First-principles data

According to r²SCAN, Au substituting for Ga in Ta2GaC MAX phase (P63/mmc) (1 in 8) has a near-Fermi-level density of states (DOS, window half-width ≈ 0.4 eV) of 0.349 states/eV per atom. At the HSE06 level, a neutral missing Cu atom (next to 3 Al, 10 Cu and 1 Ru) in AlCu9NiRu (#156) (36-atom cell, chemical potentials of the pure elements) (remark: doubtful: it includes the strain energy of another functional's geometry) shows an energy of formation of 0.72 eV. At the LDA level, a CaMgSb(100) slab (#139) (6.6 Å thick film) shows a near-Fermi-level density of states (DOS, window half-width ≈ 0.2 eV) of 0.450 states/eV per atom. According to PBEsol, a neutral Pd self-interstitial in InPd2SbTi2 (#43) (calculated in a cell of 24 atoms) has a computed electronic gap between occupied and empty levels of 0.095 eV. At the PET-OMat-S (machine-learned potential) level, a substitutional S impurity at the P site in CeP2Ru2 (#139) (1 out of 10) shows a ΔE_sub of 0.87 eV. At the r²SCAN level, a substitutional Pb impurity at the Ga site in Co5GaNi2 (#38) (1 out of 4) shows a near-Fermi-level density of states (DOS, window half-width ≈ 0.4 eV) of 0.808 states/eV per atom, a DOS spin polarization near E_F of -60.66 % and a max. atomic spin moment m_s of 1.995 Bohr magnetons. At the PBEsol level, a neutral missing N atom in Hf6NS (#163) (32-atom cell, chemical potentials of the pure elements) shows an energy of formation of 3.94 eV. At the r²SCAN level, a MgPd2Zr(110) slab (#225) (6.9 Å thick film) (remark: doubtful) shows a near-Fermi-level density of states (DOS, window half-width ≈ 0.2 eV) of 0.718 states/eV per atom. At the PBEsol level, ordered Sr0.5Ca0.5GeN (#11) shows an average Ge nearest-neighbor distance of 1.835 Å. According to PBEsol, AlAsB3PSb2 (#6) has a near-Fermi-level density of states (DOS, window half-width ≈ 0.4 eV) of 0.092 states/eV per atom. At the PET-MAD-S 1.6 (machine-learned potential) level, YIn7P8 (P4/mmm) (far pair) shows a pair association energy (negative favors association) of -0.258 eV. At the PET-MAD-S 1.6 (machine-learned potential) level, AlCdCuHgS4 (#82) shows a formation enthalpy of -0.76 eV/atom. According to MACE-MPA-0 (machine-learned potential), AgC2GaV4 (#187) has a lowest q = 0 optical phonon frequency ν_opt (minus sign if imaginary) of 66.04 cm-1. According to PBEsol, C2V3 (#63) has a near-Fermi-level density of states (DOS, window half-width ≈ 0.4 eV) of 0.507 states/eV per atom. According to PBEsol, Ag2Al2S3Te (C2) has a K_0 of 65 GPa. According to r²SCAN, Na substituting for Sc (site 1 of 2) in Sc2S3 (Fddd) (1 in 16) (remark: doubtful: the moment doesn't fit the electron count, so bands are partly filled on this k-mesh) has a net spin magnetisation per cell of 1.168 Bohr magnetons and a max. atomic spin moment m_s of 0.208 Bohr magnetons. At the HSEsol level, Ba2Mg3O6Sr (#5) shows a VRH shear modulus G of 43.68 GPa, a Hill Young's modulus E_H of 113.3 GPa, a Γ-point frequency of the computational cell's topmost phonon branch of 663.9 cm-1, a mixing energy relative to BaMgO2 and SrMgO2 in the P3121 structure of 3.641 meV atom⁻¹, a Hill-averaged Poisson ratio of 0.297 and a longitudinal sound velocity v_l (polycrystalline) of 5.718 km/s. At the HSE06 level, neutral Li in an interstitial position in As2PtRb2 (#15) (30-atom cell, chemical potentials of the pure elements) shows an energy of formation of 0.34 eV. At the r²SCAN-L level, a neutral missing Si atom in C2SSiTi4 (#187) (32-atom cell, chemical potentials of the pure elements) (remark: doubtful: it includes the strain energy of another functional's geometry) shows an energy of formation of 1.75 eV. At the rSCAN level, the (100) surface of HfGeO4 (P-421m) (6.9 Å film) shows an E_vac − E_VBM of 8.00 eV. According to HSE06, a substitutional Pd impurity at the Au site in AuNi2Sn4 (#166) (1 out of 4) has a ΔE_sub of -0.94 eV. At the SOGGA level, a neutral missing Cs atom (next to 1 As) in AsCs4I (#166) (24-atom cell, chemical potentials of the pure elements) shows an energy of formation of 0.94 eV. According to HSE06, Ti substituting for Cr (site 2 of 2) in Cr2AlC (R3m) (1 in 14) has a near-Fermi-level density of states (DOS, window half-width ≈ 0.4 eV) of 0.401 states/eV per atom. At the PBEsol level, a substitutional Br impurity at the O site in geikielite (magnesium metatitanate) (#148) (1 out of 24) shows a net spin magnetisation per cell of 1 Bohr magnetons and a max. atomic spin moment m_s of 0.300 Bohr magnetons. At the rev-vdW-DF2 level, a sheet of LaFI2 (P63/mmc) (2 layers) shows an E_vac − E_CBM of 3.99 eV. At the PET-OMat-S+D3(BJ) (machine-learned potential) level, a substitutional Si impurity at the Ga site in As2Ga2InSb (#119) (1 out of 10) shows a ΔE_sub of 0.84 eV. According to HSE06, an AuCaScTe3(110) slab (#11) (10.9 Å thick film) has a computed energy gap of 1.38 eV. At the r²SCAN level, a BaCu2Si(10-10) slab (#194) (10.7 Å thick film) shows a mean NN distance of 2.550 Å, a distance between the top and bottom atomic planes of the slab of 9.745 Å and a minimum nearest-neighbour distance of 2.335 Å. According to HSE06, an InO3Sb(11-20) slab (#160) (5.9 Å thick film) (remark: doubtful: the cells may differ in a second way, such as a distortion that only some of them made, so their differences needn't come from the stated change) has an E_vac − E_CBM of 3.26 eV. At the r²SCAN level, AsAuC2Ti4 (#187) shows a lattice parameter along the a axis of 3.132 Å and a c-axis length of 12.78 Å. At the PBEsol level, GaS4Se3Ta4Te (#160) (remark: doubtful: the cell and its end members may not have kept one structure) shows a mixing energy relative to Ta4GaTe4S4 and Ta4GaSe4S4 in the F-43m structure of 6.337 meV atom⁻¹. According to PET-OMAD-S (machine-learned potential), a Pt4V(110) slab (#87) (4.3 Å thick film) has an E_surf of 2.45 J/m².